DFT results

Formula & Space group & Theory & ΔH$_f$ [eV per atom] \\
\hline
CsTa3S6 & P63/mcm & r2SCAN meta-GGA & -1.40 \\
Pt$_3$Au & R$\bar{3}$m & r2SCAN meta-GGA & 0.02 \\
Zn$_2$OH(OH) & Pmn2$_1$ & r2SCAN meta-GGA & -1.04 \\
CaMnO$_4$ & I4$_1$/amd & r²SCAN+U & -1.99 \\
Cs$_{20}$As$_4$PoS$_{15}$F$_8$ & Cm & r2SCAN meta-GGA & -1.60 \\
Ti2Al3 & C2/m & GGA-PBEsol & -0.40 \\
Sr$_3$La$_2$Pb$_3$ & P6$_3$/mcm & r2SCAN meta-GGA & -0.73 \\
NaTaN$_2$ & Pna2$_1$ & r2SCAN meta-GGA & -1.11 \\